According to r²SCAN, Au4Sc (space group I4/m) has a bulk modulus of 144 GPa.

At the r²SCAN level, InRh3Mg3 (space group R-3m) shows a bulk modulus of 114 GPa.

At the r²SCAN level, CdK6Te4 (space group P63mc) shows a bulk modulus of 16 GPa.

At the r²SCAN level, Cu3Si (space group P63/mmc) shows a bulk modulus of 165 GPa.

At the r²SCAN level, Ni7CoGe8 (space group P-1) shows a bulk modulus of 153 GPa.

According to r²SCAN+U+rVV10, Fe2HgO4 (space group Fd-3m) has a bulk modulus of 170 GPa.

According to r²SCAN, Zr2BN (space group I41/amd) has a bulk modulus of 209 GPa.

At the r²SCAN+rVV10 level, Bi2TlTe4 (space group R-3m) shows a bulk modulus of 34 GPa.

At the r²SCAN+rVV10 level, LaOS (space group Cmce) shows a bulk modulus of 97 GPa.

According to r²SCAN, Hf5Ge3 (space group P63/mcm) has a bulk modulus of 141 GPa.

At the r²SCAN level, K4UO5 (space group P-1) shows a bulk modulus of 44 GPa.

At the r²SCAN+rVV10 level, Cu3SbSe4 (space group I-42m) shows a bulk modulus of 69 GPa.